Calculated properties

harmonic transition-state theory on RPBE//rev-vdW-DF2 predicts that Si₂H₆(ads) → 2 SiH₃(ads) on Rh(211) with 5.6 preadsorbed Cl atoms per nm² (cell cross-section 1.07 nm^2) (remark: an adsorbed state may be short-lived; the path may rise further; only an estimate, as no saddle converged) has a log10 of the reverse rate coefficient in s⁻¹ per surface site at 300 °C, for unit coverages of the reacting species of -14.2.
harmonic transition-state theory on r2SCAN+rVV10//rev-vdW-DF2 predicts that the reaction SiH₃Cl* → SiH₂Cl* + H* on Co/Si-terminated CoSi(100) precovered with 1.9 (EtCp) per nm² (cell cross-section 1.56 nm^2) (remark: the same calculation in rev-vdW-DF2 missed its lab check on clean surfaces' barriers; the slab's lower magnetic state isn't used) has a log10 of the reverse rate coefficient in s⁻¹ per surface site at 300 °C, for unit coverages of the reacting species of 7.3 and a log10 of the probability of reaction per impinging gas molecule at 300 °C, provided the layer does not block it of 0.0.
harmonic transition-state theory on r2SCAN+rVV10//rev-vdW-DF2 gives Al(CH₃)₃Cl* → Al(CH₃)₃* + Cl* on W(110) (remark: the same calculation in rev-vdW-DF2 missed its lab check on barriers; only an estimate, as no saddle converged; further bonds break past the saddle) a log10 of the reverse rate coefficient in s⁻¹ per surface site at 300 °C, for unit coverages of the reacting species of 10.9.
harmonic transition-state theory on RPBE//rev-vdW-DF2 gives SiH₂I₂* → SiHI₂* + H* on CoSi₂(111), Si-terminated, 1.3 iPr-amd nm⁻² precoverage (1.49 nm² cell, iPr-amd: N,N'-diisopropylacetamidinate) (remark: the barrier may be too low, as DFT didn't follow the whole path) a log10 of the reverse rate coefficient in s⁻¹ per surface site at 300 °C, for unit coverages of the reacting species of 1.5 and a log10 of the probability of reaction per impinging gas molecule at 300 °C, provided the layer does not block it of -19.5.